Computed values

Q: What does r²SCAN give for ScCo2C (space group P6222) (at a pressure of 2.5 GPa)?
A: The length of lattice vector a is 4.689 Å, the c-axis lattice parameter is 7.015 Å, the density is 6.521 g/cc, the average nearest-neighbour interatomic distance is 2.044 Å, the shortest C nearest-neighbour distance is 1.852 Å and the maximum first-shell C–neighbour separation r_max is 1.852 Å.

Q: What does DFT-LDA give for HfZr2Ru4Ge2Si2 (space group Immm) (fixed HfZr2Ni4Ge2Si2 cell)?
A: The density of states within about 0.4 eV of the Fermi energy is 0.552 states/eV per atom.

Task: estimate the r²SCAN result for NaLaTi2O6 (space group P4/mmm).
Answer: volume 11.7 A^3/atom

Q: What does r²SCAN give for HfZr2Pd4As4 (space group Pm)?
A: The length of lattice vector a is 6.632 Å, the cell parameter along the b axis is 3.914 Å, the c-axis lattice parameter is 7.693 Å, the density is 9.033 g/cc, the average nearest-neighbour interatomic distance is 2.565 Å and the lattice parameter β (conventional cell) is 90.34 °.

Q: What does HSE06+D3(BJ) give for C5H5ClIAs (space group P21/m)?
A: The conduction-band effective mass is 1.65 m_e.

Task: estimate the r²SCAN result for Mo5Cr3 (space group P4/mmm).
Answer: density of states within about 0.2 eV of the Fermi energy 0.633 states/eV per atom

Q: What does GGA-PBEsol give for GeSi3 (space group P-4m2)?
A: The bulk modulus is 88 GPa.

Task: estimate the HSE result for Ni5LiP (space group P4/mmm) (+3% uniaxial strain along [110]) (remark: doubtful: the cells may be in different spin or electronic states, so their differences needn't come from the stated change).
Answer: density of states within about 0.2 eV of the Fermi energy 0.309 states/eV per atom, spin polarization P close to the Fermi level -19.89 %, maximum local spin moment 0.922 μ_B, strain energy per atom -3.426 meV/atom and uniaxial normal stress (compression negative) 5.290 GPa

Q: What does GGA-PBEsol give for BaBiSbB2O7 (space group R3)?
A: The volume is 14.0 A^3/atom.

Task: estimate the rVV10 result for Sn5PbSe8 (space group C2/m).
Answer: calculated Eg 0.00 eV

Q: What does PET-OMAD-S (machine-learned potential) give for half-Heusler HfPtPb (remark: without LO-TO splitting)?
A: The highest phonon wavenumber at q = 0 (without LO–TO splitting) is 151 cm⁻¹.

Q: What does RPA@r2SCAN give for Na2TlPO4 (space group I-42m)?
A: The formation energy per atom is -2.13 eV/atom.